Computed values

gas-phase dissociative ionization e⁻ + HfMeF3 → HfF3 + CH3⁺ + 2 e⁻ by r²SCAN-D4//ωB97X-D3(BJ) (remark: not checked against measurements) => thermochemical onset at 0 K 13.40 eV
Cu3Al (Pmmn), Cu-Al divacancy, with the a axis shorter than b by PBEsol (remark: not checked against measurements; its lowest form is 2 × Cu vacancy plus Cu on Al's site) => binding energy (positive = bound) for 2 × Cu vacancy and Cu on Al's site 0.06 eV
amorphous In-Ga-Zn oxide (In:Ga:Zn = 2:1:2), O atom (bonded to 1 In and 3 Zn at 1.92 to 2.12 Å), defect-free, quenched sample 2 by r2SCAN (remark: such values missed their lab check; a learned potential made the glass) => ¹⁷O quadrupolar coupling constant C_Q 1.79 MHz, quadrupolar asymmetry parameter η_Q 0.66
O vacancy near the Al2O3/4H-SiC(0001) interface, 0.5 Å into the amorphous Al2O3 from interface 2, the C face, (000-1), of 4H-SiC against Al2O3, at a site bonded to 1 Al + 1 C, Fermi level at the VBM of 4H-SiC, against O2 molecules by HSE06 (remark: one site in one model; not checked against measurements) => defect formation energy in charge state +1 2.48 eV, defect formation energy in charge state 0 2.51 eV